When Ba$_{2}$Al$_{2}$O$_{5}$ (Imma) is calculated with r2SCAN shifted to the HSE06 gap, the refractive index along the a axis at 589 nm is 1.90, the b-axis refractive index at 589 nm is 1.93 and the refractive index for 589 nm light polarised parallel to the c-axis is 1.91.
When Tl$_{2}$SrPu$_{3}$O$_{12}$ (C2/m) is calculated with r2SCAN shifted to the HSE06 gap, the n (λ = 589 nm, E at 26° to c) is 2.37, the b-axis refractive index at 589 nm is 2.43 and the index of refraction at 54° to the a-axis for a wavelength of 589 nm is 2.52.
We ran r2SCAN+U shifted to the HSE06 gap on dicobalt diphosphate (P$\bar{1}$) and found that its index of refraction at 22° to the a-axis for a wavelength of 589 nm is 1.73, its n (λ = 589 nm, E at 25° to c) is 1.75 and its real part of the refractive index at 589 nm with the electric field 23° off the b axis is 1.76.
When Ba$_{2}$HBr$_{2}$F (P$\bar{4}$m2) is calculated with r2SCAN+rVV10 shifted to the HSE06 gap, the ordinary index n$_{o}$ at 589 nm (E ⊥ c) is 1.89 and the refractive index for 589 nm light polarised parallel to the c-axis is 1.88.